DFT results

compound, case, functional, remark, result
Hf(NEtMe)4 adsorbed on bare Ti(0001), "coverage 0.64 per nm², intact", r2SCAN+rVV10, "this method missed its lab check; the slab's magnetism is unchecked; the slab's magnetism is probably much exaggerated; at best metastable, as a reacted form is lower in r2SCAN+rVV10", adsorption energy (negative if bound) -2.79 eV
CH3 adsorbed on Cl-precovered (9.1 nm⁻²) Si-terminated NbSi2(10-12), slab cell with a surface area of 1.53 nm², optB88-vdW//rev-vdW-DF2, "the same calculation in rev-vdW-DF2 missed its lab check on clean surfaces; the surface itself rearranges; the layer rearranges into a higher form than its reference, and a lower one may exist; the layer has a lower arrangement that the search missed; the search may have missed a lower arrangement of the layer; may include a further rebuilding of the surface", adsorption energy (negative if bound) -2.12 eV; change in adsorption energy from the clean surface (positive if weaker) 0.36 eV